DFT results

| Compound | Symmetry | System | Method | Remark | Result |
|---|---|---|---|---|---|
| silicon (100) surface in the 2×1 reconstruction with one hydrogen atom bonded to each dimer atom | - | surface Si atom (bonded to 2 Si, and to 2 F of the adsorbate; 1.1 Å above the adsorbate-free surface's top heavy atom) beside reacted SF4 (split into F2S (on Si) and 2 × F (on Si)), surface coverage 0.85 nm⁻² | r2SCAN+rVV10 | other products may be lower | bond length Si-Si 2.43 Å; bond length Si-F (to the adsorbate) 1.61 Å |
| coincidence interface of Cu(111) with Ti-terminated TiN(111) | - | near-coincidence 4:3 cell, rotated through 30°, TiN layer under -2.4% and -2.4% in-plane strain | r²SCAN | this method missed its lab check; an idealized interface | work of adhesion 3.65 J/m² |
| bare α-Al2O3(0001) | - | C atom (bonded to 3 H and N; one of 4 alike) of intact adsorbed Hf(NEtMe)4, coverage 0.73 per nm² | PBEsol ΔSCF on r2SCAN+rVV10 geometries | its lab check passed, but had no case like this | core-level C 1s binding energy (from the vacuum level of the adsorbate-free surface, calibrated to one measured line) 290.33 eV |
| wurtzite zinc oxide | P6$_{3}$mc | $\mathrm{Ir_{Zn}}$ center | DD-RSH-CAM | - | emission width at 300 K (electron capture at charge +3) 0.79 eV |
| an isolated pair of neutral Mo and Sn atoms | - | lowest electronic state found, relative to the separate atoms | scalar-relativistic ωB97M-V | not checked against measurements | interaction energy (0.8 Å apart) 596.2 eV; interaction energy (0.9 Å apart) 367.7 eV; interaction energy (1 Å apart) 236.7 eV; interaction energy (1.1 Å apart) 156.5 eV; interaction energy (1.2 Å apart) 104.6 eV; interaction energy (1.3 Å apart) 70.27 eV |
| gaseous c-C4F6⁻ | - | doublet, anion of: hexafluorocyclobutene | ωB97X-D3(BJ) | - | least positive Hirshfeld charge on one F atom -0.15 e; most positive Hirshfeld charge on one F atom -0.12 e; least positive Hirshfeld charge on one C atom -0.15 e; most positive Hirshfeld charge on one C atom 0.06 e; lowest Hirshfeld spin population on one F atom 0.00; highest Hirshfeld spin population on one F atom 0.07 |
| lone copper atom on a free-standing one-layer 1H-NbS$_{2}$ membrane with one missing S atom in the top face | - | - | r2SCAN+rVV10 on rev-vdW-DF2 geometries | this method missed its lab check; noisy, as this method makes the sheet falsely magnetic | binding energy (at its deepest site, against the free atom, positive if bound) 3.28 eV; energy relative to the free atom (at the transition state for passing through) -1.04 eV; energy relative to an adatom on the pristine sheet (at its deepest site) 0.17 eV; energy relative to an adatom on the pristine sheet (at the transition state for passing through) 2.41 eV |
| tetragonal copper dialuminide (CuAl$_{2}$) | I4/mcm | N at a vacancy trap on the Al sublattice, N coordinated by 4 Al | PBEsol on rescaled r2SCAN geometries | not checked against measurements | binding energy of interstitial N to the vacancy (positive if they attract, without zero-point energy) 0.24 eV; binding energy of interstitial N to the vacancy (positive if they attract, with zero-point energy from r2SCAN) 0.24 eV |
| dissociation of TaO$_{2}$Cl into TaO$_{2}$ and Cl in the gas phase | - | - | B2GP-PLYP-D3(BJ)//ωB97X-D3(BJ) | not checked against measurements | bond dissociation energy at 0 K 4.56 eV |
| tricarbonyl(1,3-cyclohexadiene)ruthenium adsorbed on bare Cu(111) | - | non-dissociative adsorption, θ = 1.14 nm⁻² | rev-vdW-DF2 | the same calculation in r2SCAN+rVV10 missed its lab check; at best metastable, as a reacted form is lower in r2SCAN+rVV10 | adsorption energy (negative if bound) -0.69 eV |
| the reaction SiH3Cl* → SiH3* + Cl* on Si-terminated tetragonal MoSi2(112) precovered with 16.9 Si per nm² | - | 1.24 nm² cell | RPBE//rev-vdW-DF2 | the surface itself rearranges; the layer rearranges into a lower form than its reference; the layer has a lower arrangement that the search missed; counts from the reactant's rearranged layer | reverse activation barrier from the separately adsorbed products 2.30 eV |
| clean Mo(110) | - | surface Mo atom (bonded to H and 10 Mo; level with the adsorbate-free surface's top heavy atom; one of 2 alike) beside reacted BuSH (split into C4H9S (on Mo) and H (on Mo)), surface coverage 0.89 nm⁻² | PBEsol ΔSCF on r2SCAN+rVV10 geometries | its lab check passed, but had no case like this; other products may be lower | core-level Mo 3d5/2 binding energy (from the Fermi level, calibrated to one measured line) 227.72 eV; core-level Mo 3d5/2 binding-energy shift (relative to the substrate's own line) -0.17 eV |
| Si-O hydrolysis step in acidic wet etching of SiO$_{2}$ (modeled by the Si(OH)$_{2}$F-OSiH$_{3}$ cluster) with aqueous H$_{3}$O⁺ | - | 1 M etchant, 4 more waters treated explicitly, associative channel | ωB97M-V/SMD//B3LYP-D4 | this method missed its lab check; probably too high, as the hydronium must stay beside the bond | electronic energy of the third intermediate relative to the separated reactants (adduct) -13.4 kJ/mol; electronic energy of the fourth transition state relative to the separated reactants (Si-O breaks) -6.2 kJ/mol; electronic energy of the product complex relative to the separated reactants -24.9 kJ/mol |
| magnesium aluminate spinel | - | $\mathrm{La_{Mg}}$ center | DD-RSH-CAM | this charge state isn't settled | distance from the La atom to its nearest neighbour, O (charge +1) 2.16 Å; displacement of the La atom from the lattice site (charge +1) 0.01 Å |
| gaseous InH3(PH3)⁻ | - | doublet, in loosely held pieces, anion of: trihydrido(phosphine)indium | ωB97X-D3(BJ) | - | Hirshfeld charge on the In atom -0.25 e; Hirshfeld spin population on the In atom 0.83 |
| clean Ru(0001) | - | HfCl4 adsorbed on a full inhibitor layer of benzotriazole (bound by benzotriazole → C6H5N3*; 1.9 per nm²), less one molecule per cell,, A = 1.57 nm², P = 10 Pa | transition-state theory on r2SCAN+rVV10 | not checked against measurements; with estimated vibrations | log10 of the equilibrium fractional coverage by the intact molecule, ignoring reactions (250 °C) 0.0 |
| cubic tungsten (W) | Im$\bar{3}$m | B interstitial at the 1/2⟨111⟩ 71° mixed dislocation, b = 1/2⟨111⟩, line direction ⟨111⟩, slip plane (110), defect spacing of 8.2 Å along the line | GGA-PBEsol | - | distance from B to its nearest atom (at the core) 2.16 Å; Löwdin charge of B (at the core) -0.86 e; distance of its best site from the core's centre 1.5 Å; excess Voronoi volume of its best site in the clean core 7.0 % |
| non-crystalline In–Ga–Zn oxide with [In]:[Ga]:[Zn] = 3:1:1 | - | In atom (with a share of the trapped electrons; neighbours O at 2.06, 2.24 and 2.25 Å; nearest metal In at 2.89 Å; 4.09 Å from the defect) at interstitial H (charge -1; as a hydroxyl; nearest metals Zn at 2.3 Å, Zn at 2.5 Å, In at 2.5 Å, In at 2.8 Å and Ga at 3.0 Å) | HSE06 ΔSCF on r2SCAN geometries | not checked against measurements; a learned potential made the glass; metals trap two of the electrons, and in HSE06 such forms are almost never as stable as charge +1; includes a lasting rearrangement of the glass; without the cell's charged background, about 0.2 eV higher per unit of positive charge | core-level In 3d binding-energy shift (relative to its element's mean in the defect-free film) -0.56 eV |
| slab model of the orthorhombic Pca21 ZrO$_{2}$ (101) surface (free-standing, 8 cation layers) | - | biaxially strained by +3%, positive and negative faces capped with OH⁻ and H⁺ respectively, 1 of each per 39 Å² cell, polar axis [001] | one-shot HSE06 on r2SCAN+rVV10 orbitals and geometries | not checked against measurements; sensitive to the arrangement of H; the k-mesh can miss a band edge | electron affinity (from the bulk band edge, polarization's positive face) 2.68 eV; electron affinity (from the bulk band edge, polarization's negative face) 1.12 eV |
| gas-phase abstraction Rh(Me-amd)(CO)2 + H → Rh(CH3NC(CH2)NCH3)(CO)2 + H2 | - | Me-amd: N,N'-dimethylacetamidinate | ωB97X-D3(BJ) | - | activation entropy at 298 K and 1 bar (from separated reactants, doublet path) -106.9 J/(mol K); zero-point contribution to the activation enthalpy (from separated reactants, doublet path) -6.5 kJ/mol |
| one N atom replacing one O atom in amorphous In-Ga-Zn oxide (In:Ga:Zn atomic ratio 2:1:3) | - | - | HSE06 (relaxed in HSE06) | a learned potential made the glass; not checked against measurements, and a related check on crystals missed | standard deviation over sites of the effective correlation energy U 0.31 eV |
| dissociative electron attachment to gas-phase TaCl$_{2}$ yielding TaCl⁻ + Cl | - | - | r2SCAN-D4//ωB97X-D3(BJ) | not checked against measurements; includes a large, rough spin-orbit shift; a ground state's spin is unsure | thermochemical threshold energy at 0 K 4.19 eV |
| delta-Pd$_{2}$Al$_{3}$ | - | - | PBEsol + Boltzmann transport | the same calculation in r2SCAN missed its lab check | phonon-limited resistivity at 673 K (along a) 13.8 μΩ cm; phonon-limited resistivity at 673 K (along c) 18.7 μΩ cm; phonon-limited resistivity at 673 K (averaged over directions) 15.1 μΩ cm |
| a-GaZnO (Ga:Zn = 5:1) | - | Ga atom (bonded to 5 O; 3.78 Å from the defect) at interstitial H (charge -1; as H on metal; nearest metals Ga at 1.5 Å, Ga at 1.8 Å, Ga at 3.0 Å, Ga at 3.1 Å and Ga at 3.2 Å) | r²SCAN | such values missed their lab check; a learned potential made the glass; usually not the lowest form at this charge | quadrupole coupling C_Q of ⁷¹Ga 8.5 MHz; field-gradient asymmetry η 0.85 |
| two-dimensional SnSe monolayer with the SnS-type lattice | - | under -1% biaxial strain, homogeneous polarization switching with fixed lattice constants | r2SCAN+rVV10 | not checked against measurements | switching barrier 51.62 meV per 4-atom cell |
| M-phase (P21/c) HfO$_{2}$ (011) film with 8 layers of metal ions and vacuum on both sides | - | adsorbate density 1 H$_{2}$O/37 Å² on each face | r2SCAN+rVV10 | the same calculation in HSE06 missed its lab check; sensitive to the arrangement of H; the k-mesh can miss a band edge | ionisation energy (from the bulk band edge, mean of both faces) 6.21 eV |
| HfZrO4 | Pc | vacancy of Zr, polar orthorhombic phase, Hf and Zr in alternate (001) planes, charge -1, spin 1/2, about C1 symmetry, nucleus: Hf with 7 O at 2.02 to 2.24 Å, 4.57 Å from the atom with the most spin | PBEsol on HSE06 geometries | the state is in doubt; the isotropic part lacks core polarization | isotropic ¹⁷⁷Hf hyperfine coupling a 1.14 MHz; axial ¹⁷⁷Hf hyperfine coupling b (A∥ = a + 2b) 0.84 MHz |
| amorphous SiO2 with 4.1 Si-CH3 per nm² | - | etch step (*O)3Si(CH3) + HF(g) → (*O)3SiF + CH4(g) (HF replacing CH3), Si site with initial d(Si–O) = 1.62, 1.64, 1.67 Å and d(Si–C) = 1.85 Å, 1.45 nm² supercell | rev-vdW-DF2//r2SCAN+rVV10 | not checked against measurements; one patch of a glass that a learned potential made; one site of one small amorphous model | adsorption energy before reaction (negative if bound) -0.41 eV |
| dissociative electron attachment to gas-phase NbOBr$_{2}$ yielding NbBr$_{2}$⁻ + O | - | - | ωB97M-V//ωB97X-D3(BJ) | not checked against measurements; a ground state's spin is unsure | thermochemical threshold energy at 0 K 5.58 eV |
| an adlayer of C6H6 on Si/Ti-terminated C54-TiSi2(131) (axes a < b < c) | - | 1.11 nm² cell | rev-vdW-DF2 | not checked against measurements; a forced packing, past saturation | mean adsorption energy per adsorbate (negative if bound) (3.6 per nm²) -0.49 eV |
| ZrO$_{2}$:Ga (Pca2₁, 6.25% cation-site substitution, 1.56% of O sites vacant for charge balance) | - | (001)-oriented film, ε = +3% (biaxial), one Zr$_{30}$Ga$_{2}$O$_{63}$ special quasirandom structure, monodomain, x1 along the long cell axis, x3 along P referenced to fluorite | DFT-LDA | not checked against measurements | elastic constant C11 226 GPa; elastic constant C22 336 GPa; elastic constant C33 334 GPa; elastic constant C23 115 GPa; elastic constant C13 85 GPa; elastic constant C12 60 GPa |
| monoclinic HfO2(010) between Pt(111) electrodes | - | mean line of the regular Hf atoms 3 to 5.5 Å from the metal in the monoclinic HfO2(010) in a stack | PBEsol ΔSCF on r2SCAN geometries | one small model of the interface; the oxide's binding energies are probably too high | difference of the Hf 4f binding energy from that of gaseous HfF4 (the solid's counted from the Fermi level, and the gas's from the vacuum level) -8.86 eV |